DFT results

We ran r2SCAN on half-Heusler YNiSb and found that its G-modulus is 61 GPa and its elastic modulus is 152 GPa.
We ran r2SCAN on V2Cu3Sb4 [P6_3/mmc, No. 194] and found that its G-modulus is 54 GPa and its elastic modulus is 136 GPa.